orthorhombic FeBiCl in #31
functional: SevenNet-0 (machine-learned potential)
remark: doubtful: it relaxed to a cell whose proportions differ from the given one's by over 8%
E_form: -0.06 eV/atom

monoclinic ordered Hf0.6Zr0.4N in #12
functional: DFT-PBEsol
remark: doubtful: it includes the strain energy of another functional's geometry
E_form: -1.96 eV/atom